Simulation summary

| Crystal | System | Theory | Remark | Result |
|---|---|---|---|---|
| otherwise clean (11-20)-oriented GaN surface | reaction H2O(g) + C2H5* → OH* + C2H6(g) (exchange with a surface group; the molecule's H atom bonds to the surface group's C atom, and the rest of the molecule stays on the surface) at a surface Ga atom, adjacent N-H group, surface supercell of 1.14 nm² | HSE06-D3(BJ)//r2SCAN+rVV10 | not checked against measurements; the path ends above the lowest product, and the step's own rise may be far lower | ΔE‡_overall, largest rise from any state to a subsequent one, desorption step included 1.43 eV |
| hydroxylated m-HfO2 ((-111)) with surface densities of 2.3 terminal OH, 2.3 bridging OH and 2.3 H2O per nm² | reaction O-H* + Ta(NMe2)5 → O-Ta(NMe2)4* + HNMe2 (first ligand exchange), periodic surface cell, 1.31 nm² | RPBE//r2SCAN+rVV10 | r2SCAN+rVV10 missed its lab check on barriers; the path ends above the lowest product, and the step's own rise may be far lower | ΔE‡_overall, largest rise from any state to a subsequent one, desorption step included 2.07 eV |
| inward diffusion of S at the Rh(100) surface | 1.7 S atoms/nm², from its most stable site on the surface to that 2.15 to 4.3 Å deep | BEEF-vdW on rescaled rev-vdW-DF2 geometries | not checked against measurements; the saddle leads to a state with a displaced host atom | overall activation energy (no ZPE) 4.45 eV |
| F diffusion into the stepped Ir(211) surface | F_ads → F_sub for the weakest-bound of 4 adatoms per cell (5.5 atoms nm⁻²), minimum-energy sites, subsurface site taken within the first 2.15 Å, coadsorbates staying on the surface | rev-vdW-DF2 | not checked against measurements; the saddle leads to a state with a displaced host atom | overall activation energy (no ZPE) 4.91 eV; barrier zero-point correction ΔZPE -0.02 eV; pre-exponential factor at 300 °C 1.6e+12 s⁻¹ |
| hydroxylated anatase TiO2(001), OH_t density = 4.7 nm⁻² (t = terminal) | reaction O-H* + Ti(OiPr)4 → O-Ti(OiPr)3* + iPrOH (first ligand exchange), periodic surface cell, 1.28 nm² | HSE06-D3(BJ)//r2SCAN+rVV10 | r2SCAN+rVV10 missed its lab check on barriers; a barrierless path may exist; a lower path may exist; the path ends above the lowest product, and the step's own rise may be far lower | ΔE‡_overall, largest rise from any state to a subsequent one, desorption step included 0.89 eV |
| outward P diffusion at the Si-terminated (112) surface of tetragonal MoSi2 | θ_P = 1.2 nm⁻², IS: lowest subsurface minimum at depth ≤ 2.15 Å, FS: lowest on-surface minimum | RPBE on rescaled rev-vdW-DF2 geometries | not checked against measurements; a host atom moved far off its site; metastable, as a structure with a displaced host atom lies over 1 eV lower; the saddle leads to a state with a displaced host atom | overall activation energy (no ZPE) 0.07 eV |
| inward transport of hydrogen atoms at the (110)-oriented molybdenum surface | H_ads → H_sub for the weakest-bound of 6 adatoms per cell (10.7 atoms nm⁻²), minimum-energy sites, subsurface site taken within the first 2.15 Å, coadsorbates staying on the surface | r2SCAN+rVV10 on rescaled rev-vdW-DF2 geometries | not checked against measurements; the saddle leads to a state with another adatom moved | overall activation energy (no ZPE) 1.15 eV |
| Si(111) with a single hydrogen atom chemisorbed on each first-layer silicon atom | etch step (*Si)GeH(OH)2 + H(g) → *Si• + GeH2(OH)2(g) (H• breaking the last Ge-Si back bond, from the Ge side), supercell cross-section 1.15 nm² | HSE06-D3(BJ)//r2SCAN+rVV10 with a CCSD(T) cluster correction | this method missed its lab check on barriers; for an etchant aimed at that atom, though a free one may go elsewhere; no saddle was found; semilocal DFT tends to lower or remove radicals' barriers | ΔE_overall (maximum of later-state minus earlier-state energy, incl. desorption) 0.25 eV |
| inward H diffusion step at the CoSi2(110) surface terminated by Co and Si | weakest-bound of 8 H adatoms per supercell (9.9 atoms/nm²), from its preferred subsurface site in the top 2.15 Å to its preferred site 2.15 to 4.3 Å below the surface, others still adsorbed | rev-vdW-DF2 | not checked against measurements | overall activation energy (no ZPE) 0.29 eV; barrier zero-point correction ΔZPE -0.02 eV; pre-exponential factor at 300 °C 8.6e+12 s⁻¹ |
| CdF2(111) facet | ligand transfer F* + BCl3 → Cl* + BFCl2, which hands Cl to a top Cd atom (originally bonded to 7 F), 1.50 nm^2 surface supercell | ωB97M-V//r2SCAN+rVV10 | r2SCAN+rVV10 missed its lab check on barriers; a barrierless path may exist; a more strongly bound state lies off this path; the saddle may be that of another motion | max_(i<j) (Ej − Ei) along the reaction path, including desorption 0.31 eV |
| 4H-SiC(0001) slab whose top-layer Si atoms are each capped with a single H | etch step (*C)3Si• + Br2(g) → (*C)3SiBr + Br(g) (the dangling bond taking Br from Br2), supercell cross-section 0.98 nm² | HSE06-D3(BJ)//r2SCAN+rVV10 with a ωB97M-V cluster correction | r2SCAN+rVV10 missed its lab check on barriers; no saddle was found; on the hexagonally stacked one of this polytype's two terraces; semilocal DFT tends to lower or remove radicals' barriers | ΔE_overall (maximum of later-state minus earlier-state energy, incl. desorption) 0.21 eV |
| α-cristobalite SiO2(101) with an F coverage of 4.9 nm⁻² | ligand transfer F* + Htfac → tfac* + HF (tfac = trifluoroacetylacetonate), which hands tfac to a top Si atom (originally bonded to 3 O and 1 F), 1.63 nm^2 surface supercell | HSE06-D3(BJ)//r2SCAN+rVV10 | r2SCAN+rVV10 missed its lab check on barriers; the product has a lower form | max_(i<j) (Ej − Ei) along the reaction path, including desorption 1.41 eV |
| β-ZrF4(-111) | ligand transfer F* + AlCl(CH3)2 → CH3* + AlFCl(CH3), which hands CH3 to a top Zr atom (originally bonded to 6 F), 1.80 nm² cell | ωB97M-V//r2SCAN+rVV10 | r2SCAN+rVV10 missed its lab check on barriers; a higher saddle may lie on the way; a lower path may exist; a more strongly bound state lies off this path; the barrier may be largely the molecule's release from another site | max_(i<j) (Ej − Ei) along the reaction path, including desorption 1.73 eV |
| inward C diffusion step at the TiSi(210) surface terminated by Si and Ti | axes b < c < a, 1.0 C atoms/nm², from its most stable site up to 2.15 Å deep to that 2.15 to 4.3 Å deep | BEEF-vdW on rescaled rev-vdW-DF2 geometries | not checked against measurements; a host atom moved far off its site | overall activation energy (no ZPE) 1.82 eV |
| inward diffusion of B at the Cu(110) surface | 1.8 B atoms/nm², from its most stable site up to 2.15 Å deep to that 2.15 to 4.3 Å deep | rev-vdW-DF2 | not checked against measurements; a host atom moved far off its site | overall activation energy (no ZPE) 0.92 eV; barrier zero-point correction ΔZPE -0.01 eV; pre-exponential factor at 300 °C 5.3e+12 s⁻¹ |
| CaF2(111) facet | ligand transfer F* + Hhfac → hfac* + HF, which hands hfac to a top Ca atom (originally bonded to 7 F), 1.52 nm^2 surface supercell | ωB97M-V//r2SCAN+rVV10 | r2SCAN+rVV10 missed its lab check on barriers; a higher saddle may lie on the way; a lower path may exist; no saddle was found | max_(i<j) (Ej − Ei) along the reaction path, including desorption 1.02 eV |